Simulation summary

compound, symmetry, functional, result
triclinic C40H28CuN2O6, P-1, r2SCAN+rVV10, energy separation to the next valence band of the same spin 0.04 eV; E_VBM − E_VBM(opposite spin) 0.14 eV
tetragonal Rb2WSCl5, I4mm, r2SCAN+U+rVV10, energy separation to the next valence band of the same spin 0.26 eV
monoclinic CsWOBr4, C2, r2SCAN+U+rVV10, energy separation to the next valence band of the same spin 0.49 eV
triclinic RbTcO3, P-1, r2SCAN, energy separation to the next valence band of the same spin 1.51 eV
trigonal CaCuMgF6, P-31c, r2SCAN, energy separation to the next valence band of the same spin 0.00 eV; E_VBM − E_VBM(opposite spin) 0.71 eV
trigonal Mg2CoCl6, P-31m, r2SCAN+U+rVV10, energy separation to the next valence band of the same spin 0.00 eV
monoclinic CsKFe2I8, C2/m, r2SCAN+U+rVV10, energy separation to the next valence band of the same spin 0.01 eV
hexagonal NaCr3Se3, P63/m, r2SCAN, energy separation to the next valence band of the same spin 0.03 eV
monoclinic NaCaMgFeSi4O12, C2, r2SCAN+U, energy separation to the next valence band of the same spin 0.02 eV
monoclinic NiFeNbO4F2, Pm, r2SCAN+U, energy separation to the next valence band of the same spin 0.08 eV
orthorhombic FrGdZnS3, Cmcm, r2SCAN+rVV10, energy separation to the next valence band of the same spin 0.00 eV
olivine-type Mn2SiS4, Pnma, r2SCAN, energy separation to the next valence band of the same spin 0.29 eV
monoclinic AgMnO2, C2/m, r2SCAN+U, energy separation to the next valence band of the same spin 0.50 eV
tetragonal MnZr(AsO4)2, I-4m2, r2SCAN+U, energy separation to the next valence band of the same spin 0.54 eV
rhombohedral AgCrTe2, R3m, r2SCAN+rVV10, energy separation to the next valence band of the same spin 0.00 eV
cubic BaCu3Ti4O12, Im-3, r2SCAN, energy separation to the next valence band of the same spin 0.00 eV